Simulation summary

Calculations on a Zn atom (bonded to 4 O; 2.65 Å from the defect) at interstitial H (charge +1; as a hydroxyl; nearest metals Zn at 2.3 Å, Zn at 2.4 Å, Zn at 2.5 Å, Zn at 2.6 Å and In at 2.8 Å) in amorphous multicomponent oxide with In, Ga and Zn cations in a mole ratio of 1:3:6 with DFT (r2SCAN) (remark: such values missed their lab check; a learned potential made the glass; includes a lasting rearrangement of the glass) yield a C_Q(⁶⁷Zn) of 18.5 MHz and a η (EFG) of 0.61.

With ωB97M-V//ωB97X-D3(BJ), we obtain for the precursor complex in the gas-phase ligand metathesis of SiH3N(CH3)2 with SnCl4 giving SiH2ClN(CH3)2 and SnHCl3 (total electron spin 0) (remark: not checked against measurements) a ΔH_298 with respect to the isolated reactants of -48.0 kJ/mol.

Calculations on an O atom (bonded to 1 In and 2 Ga; 2.87 Å from the defect) at an O vacancy with one H 3.6 Å away (charge -1; as H on metal; the missing O was bonded to 1 In and 2 Ga; the metals nearest to the vacant site are In at 1.5 Å, Ga at 1.7 Å, In at 2.5 Å, Ga at 3.0 Å and Ga at 3.3 Å) in indium gallium oxide (amorphous, 1 In per 2 Ga) with DFT (r2SCAN) (remark: not checked against measurements; a learned potential made the glass; metals trap two of the electrons, and in HSE06 such forms are almost never as stable as charge +1; without the cell's charged background, about 0.2 eV higher per unit of positive charge; with the core hole its sign may differ) yield an initial-state O 1s binding energy relative to the average for oxygen in the defect-free film of -0.52 eV and an initial-state O 1s core-level binding energy shift relative to the same atom in the defect-free structure of 0.04 eV.

With hybrid DFT (HSE06), we obtain for a phosphorus atom occupying a lanthanum lattice site in cubic lanthana (space group Ia-3) (site 8a, first coordination shell 6 × O, average site–O distance 2.45 Å) a distance between P and its nearest neighbor O in the +2 charge state of 1.53 Å, a displacement of P from the lattice site in charge state +2 of 0.83 Å, a distance between P and its nearest neighbor O in the 0 charge state of 1.64 Å and a displacement of P from the lattice site in charge state 0 of 0.75 Å.

With r²SCAN ΔSCF on r²SCAN+rVV10 geometries, we obtain for a Cl atom (in Cl3Si; bonded to Si; one of 6 alike) of the adsorbed product of the step Si2Cl6 → SiCl3* + SiCl3* (SiCl3 = trichlorosilyl) on bare Ge(100) p(2×2) surface with tilted dimers (adsorbate coverage of 0.78 per nm²) (remark: not checked against measurements; the product may have lower forms) a Cl 2p3/2 XPS chemical shift referenced to the Cl atom bonded to Si in the free Si2Cl6 molecule of -2.14 eV, a Cl 2p3/2 BE shift, initial-state part (reference: Cl bonded to Si in gas-phase Si2Cl6) of -0.43 eV and a Cl 2p3/2 core-level shift minus its initial-state part, relative to Cl bonded to Si in gas-phase Si2Cl6 of -1.71 eV.

With LAK on r²SCAN geometries, we obtain for an O atom (bonded to 2 Ga and 1 Zn; 3.31 Å from the defect) at an O vacancy holding one H (charge +1; as H on metal; the missing O was bonded to 2 Ga and 1 Zn; nearest metals Ga at 1.6 Å, Zn at 2.3 Å, Ga at 2.8 Å, Ga at 2.8 Å and Ga at 3.2 Å) in gallium zinc oxide (amorphous, 5 Ga per 1 Zn) (remark: such values missed their lab check; a learned potential made the glass) a ¹⁷O quadrupolar coupling constant C_Q of 5.50 MHz.

Calculations on SiH2Cl2 adsorbed on Co/Si-terminated CoSi(100) precovered with 13.7 Si per nm² (1.17 nm² cell) with r²SCAN+rVV10//rev-vdW-DF2 (remark: the same calculation in rev-vdW-DF2 missed its lab check on clean surfaces; an adsorbed state may be short-lived; it may split as it lands; the slab's lower magnetic state isn't used; it binds differently on the clean surface) yield a change in adsorption energy relative to the clean surface (positive = weaker binding) of 1.46 eV.

Calculations on gallium at a substitutional site paired with platinum at a substitutional site in diamond cubic silicon (space group Fd-3m) (charge 0, spin 1/2, about Cs symmetry, nucleus: Ga with 3 Si at 2.39 to 2.41 Å and 1 Pt at 2.50 Å, part of the defect, 2.5 Å from the atom with the most spin) with hybrid DFT (HSE06) yield a Voronoi spin population of the atom of 0.016 electrons, a PAW-sphere s spin population of the atom of -0.003 electrons, a p contribution to the site's PAW-sphere spin magnetisation of 0.005 electrons and a d contribution to the site's PAW-sphere spin magnetisation of 0.011 electrons.

Calculations on a C atom (in C12H21O5Ti; bonded to 3 H and C; C-C 1.49 Å) of the adsorbed product of the step O-Ti(C5Me5)(OMe)2* + O3 → O-Ti(OMe)2(C5Me5O3)* (earlier: Ti(C5Me5)(OMe)3 binds at O-H and loses OMe as MeOH) on (101)-oriented α-cristobalite SiO2 with a single-silanol surface concentration of 4.9 × 10¹⁴ cm⁻² (adsorbate coverage of 0.61 per nm²) with r²SCAN+rVV10 (remark: the product may have lower forms) yield a shortest C–H bond of 1.09 Å, a maximum bond distance r_max(C–H) of 1.10 Å and a z − z(top heavy atom of the adsorbate-free surface) of 4.6 Å.

Calculations on the intermediate of Si-Si bond oxidation by HO2⁻ in water, computed on the Si(OH)3-SiH2SiH3 cluster model of silicon (3 further explicit waters, etchant at 1 mol/L, multistep oxidation; at this point: adduct) with ωB97M-V/SMD//B3LYP-D4 yield a Wiberg bond index of the Si–Si bond to the leaving group of 0.81, an intrinsic atomic orbital (IAO) charge on the Si center of 1.54 e and a charge of the departing Si atom in the intrinsic atomic orbital basis of 0.09 e.

With r²SCAN+rVV10, we obtain for an NbOI2-type monolayer of HfOI2 (relaxed from a polar start) (remark: not checked against measurements; it has no polar well) a Hf–O distance at Hf with 6 neighbours of 1.98 Å and a Hf–I distance at Hf with 6 neighbours of 2.91 Å.

Calculations on the recoil ejection of H from the surface of amorphous HfO2 with 6.7 OH per nm² (kick along the outward normal to the H atom, which has 1 H-O bond to the surface and is outermost, 1.19 nm² cell at 0 K) with r²SCAN molecular dynamics (remark: not checked against measurements; a weaker kick sends it skimming sideways, and might free it in the end; a learned potential made the glass) yield a minimum recoil energy for ejection of 6.02 eV and a threshold recoil energy normalized to the frozen-atom removal energy of 1.18.

Calculations on Hf_Mg-doped MgZnO2 (Pmc21) at 12.5% site fraction, 2.6×10²¹ Hf/cm³ (chemically ordered alloy, neutral supercell dopants, host r2SCAN lattice constants, m site symmetry, SOC neglected) with HSE06 on r²SCAN geometries (remark: not checked against measurements; the host is distorted throughout the cell) yield an energy separation of filled and empty bands in the doped crystal at the calculated k-points of 1.630 eV.

Calculations on a chlorine atom occupying a carbon lattice site paired with a gallium atom occupying a silicon lattice site in 4H-silicon carbide (4H polytype, charge -1, spin 1/2, on the hexagonal site of C and the hexagonal site of Si, about C1 symmetry, nucleus: Si with 4 C at 1.89 Å and 1 Si at 2.63 Å, 2.63 Å from the atom with the most spin) with PBEsol on HSE06 geometries yield a Voronoi spin population of the atom of 0.052 electrons.

Calculations on ZnTe (space group F-43m) doped with I to 1.1×10²¹ cm⁻³ (6.25% substitution of Te) (regular array of uncharged dopant atoms, r2SCAN+rVV10-optimized cell of the undoped host, spin-orbit effects omitted) with TASK on r²SCAN geometries (remark: the same calculation in HSE06 missed its lab check) yield a BM shift (undoped host, RBA, same electron density n) of 0.683 eV, an optical effective mass for the same electron doping modeled by a rigid Fermi-level shift in the undoped host of 0.304 m₀ and a bare plasma frequency ωp of the pristine host under rigid-band n-type doping to the same carrier density of 2.25 eV.

Calculations on a Ga atom (bonded to 5 O at 1.85 to 2.29 Å; bonded to the added O; 1.4 Å into the amorphous InGa3Zn2O8 from the interface) at interstitial O (charge -2; 0.8 Å into the amorphous InGa3Zn2O8 from the interface) in a stack of amorphous InGa3Zn2O8 capped with amorphous Al2O3 with hybrid DFT (HSE06) (remark: one small model of the interface; includes a wider rearrangement of the stack; atoms move off their sites) yield a ground-state Ga partial charge from intrinsic atomic orbitals of 1.08 e.

With r²SCAN+rVV10, we obtain for Ru substituting for Sc at the coincidence interface of Al3Sc(111) with two sheets of graphene (most stable site, one solute atom per 0.87 nm², matched at 3:16 surface cells, rotated by 30°, graphene strained by 1.8% and 1.8%) (remark: an idealized interface, with no sites tried inside the graphene) a distance between the ruthenium solute and its closest aluminum neighbor of 2.53 Å, a Bader partial charge of the Ru impurity atom of -2.66 e and a ruthenium solute atomic volume from Voronoi analysis of 18.8 Å3.

With DFT (r2SCAN), we obtain for an O atom (bonded to 1 In and 2 Ga; to 3 Ga without the defect; 2.86 Å from the defect) at an O vacancy (charge +2; the missing O was bonded to 1 In and 2 Ga; nearest metals In at 1.8 Å, Ga at 2.2 Å, Ga at 2.5 Å, In at 3.2 Å and Ga at 3.5 Å) in amorphous multicomponent oxide with In, Ga and Zn cations in a mole ratio of 1:4:1 (remark: such values missed their lab check; a learned potential made the glass; includes a lasting rearrangement of the glass) a ¹⁷O quadrupolar coupling constant C_Q of 6.16 MHz and a η (EFG) of 0.64.

With DFT (r2SCAN), we obtain for a nitrogen atom occupying an oxygen lattice site in cubic yttria (charge +4, C1 symmetry, local vibrational mode: the 3rd highest of 3, mostly of atoms other than the defect's N) (remark: its lab check passed, but had no case like this) a harmonic vibrational frequency of 693 cm⁻¹ and a localised-mode wavenumber in the harmonic approximation for ¹⁵N rather than ¹⁴N on the defect's N site of 692 cm⁻¹.

Calculations on interstitial chromium in Al7GaN8 (space group Cm) (ordered alloy) with r²SCAN with HSE06 band edges (remark: a lower state may be missing; a charge may not be stable) yield a lower end of the stable charge-state range of -2 e.

With rev-vdW-DF2, we obtain for the band of the O-H stretch of hydrogen-bonded OH bonded to three Al (one mode per cell) at the reacting site before the step O-H* + HfCl4 → O-HfCl3* + HCl on amorphous Al2O3 with a surface OH density of 7.2 nm⁻² (cell area 1.1 nm²) (remark: such values missed their lab check in r2SCAN+rVV10; one small patch, and a learned potential made the glass; other bonds also changed, which the equation doesn't show) a harmonic frequency of 2046 cm⁻¹.

Calculations on carbon-doped Hf0.5Zr0.5O2, monoclinic P21/c polymorph, 3.12% anion-site substitution, 3.12% of O sites vacant as compensation (unstressed, disorder represented by a single Hf16Zr16C2O60 quasirandom cell) with HSE06 on r²SCAN+rVV10 geometries (remark: not checked against measurements) yield an offset of the highest occupied level from that of the polar Pca2_1 phase, aligned at the anions of -0.36 eV and a CBM position referenced to the CBM of the polar Pca21 phase, using anion alignment of -0.03 eV.

With rev-vdW-DF2, we obtain for the reaction AlH2(Cp)* → AlH2* + (Cp)* on Al/Cu-terminated η2-CuAl(001) (axes b < c < a) (remark: this method puts whole depositions too far uphill) a ΔE_rxn (species adsorbed separately) of -0.14 eV.

With optB88-vdW//rev-vdW-DF2, we obtain for the reaction CH3OH* → CH3* + OH* on Mo(321) precovered with 1.2 PhEt per nm² (1.67 nm² cell, PhEt: ethylbenzene) (remark: not checked against measurements) a ΔE_rxn (species adsorbed separately) of -2.38 eV.